crystal; symmetry; functional; remark; result
CsDySiS₄; P2₁2₁2₁, orthorhombic; r²SCAN and r²SCAN+rVV10; signs depend on the cell's orientation; "r52 (electronic contribution) 0.16 pm/V; r63 (electronic contribution) 0.14 pm/V; r41 (electronic contribution) 0.17 pm/V"
MgZn₃Se₄; P-43m, cubic; r2SCAN meta-GGA; signs depend on the cell's orientation; r41 (electronic contribution) -1.87 pm/V
HgZnS2; P-4m2; r2SCAN meta-GGA; signs depend on the cell's orientation; "r51 (electronic contribution) 3.06 pm/V; r13 (electronic contribution) 3.07 pm/V"
MgGeN₂; I-42d, tetragonal; r2SCAN meta-GGA; signs depend on the cell's orientation; "r63 (electronic contribution) -0.74 pm/V; r41 (electronic contribution) -0.69 pm/V"
Zr(H₂PO₄)(PO₄)·2H₂O; P2₁, monoclinic; r²SCAN and r²SCAN+rVV10; signs depend on the cell's orientation; "r43 (electronic contribution) 0.01 pm/V; r22 (electronic contribution) -0.28 pm/V; r52 (electronic contribution) -0.03 pm/V; r32 (electronic contribution) 0.01 pm/V; r12 (electronic contribution) 0.10 pm/V; r61 (electronic contribution) 0.11 pm/V"
Cu4ZrTe4; I-42m; r²SCAN and r²SCAN+rVV10; signs depend on the cell's orientation; "r63 (electronic contribution) 3.23 pm/V; r41 (electronic contribution) 3.14 pm/V"
AgScSeS; R3m, rhombohedral; r2SCAN meta-GGA; signs depend on the cell's orientation; "r22 (electronic contribution) -0.85 pm/V; r33 (electronic contribution) 0.21 pm/V; r51 (electronic contribution) 1.15 pm/V; r13 (electronic contribution) 1.13 pm/V"
AgTaWO₆; R3, rhombohedral; r2SCAN meta-GGA; signs depend on the cell's orientation; "r33 (electronic contribution) 2.21 pm/V; r51 (electronic contribution) 1.74 pm/V; r13 (electronic contribution) 1.61 pm/V; r22 (electronic contribution) 0.93 pm/V; r11 (electronic contribution) 1.09 pm/V; r41 (electronic contribution) 0.00 pm/V"